Compound	Space group	Functional	Total magnetic moment per atom [Bohr magnetons per atom]
Zn2Cr2Ti2O9	P-3c1	DFT (r2SCAN)	0.00